Simulation summary

[HSE06] (010)-oriented HfBa2OS3 surface [#71], 5.0 Å film: surface energy = 0.52 J m⁻²
[r2SCAN] TaNi5 [C2/m], (100) surface, 15.2 Å film: surface energy = 2.61 J m⁻²
[LDA] (100)-oriented Zn2Pd8Pt surface [#12], 13.4 Å film (remark: doubtful: it includes the strain energy of another functional's geometry): surface energy = 2.42 J m⁻²
[r2SCAN] (11-20)-oriented Cu5Ni2Co surface [#160], 3.7 Å film: surface energy = 2.07 J m⁻²
[PBEsol] (010)-oriented Cd3Mg2STe4 surface [#8], 9.0 Å film: surface energy = 0.32 J m⁻²
[HISS] (11-20)-oriented bcc vanadium surface, 10.7 Å film (remark: doubtful: it includes the strain energy of another functional's geometry): surface energy = 2.69 J m⁻² [experiment: V (bcc, Im-3m): mean surface energy 2.5 J/m²]
[r2SCAN] (10-10)-oriented NiPtY surface [#189], 17.6 Å film: surface energy = 1.70 J m⁻²
[HSE06] (10-10)-oriented Sn6CuCo surface [#148], 5.3 Å film (remark: doubtful: it includes the strain energy of another functional's geometry): surface energy = 0.47 J m⁻²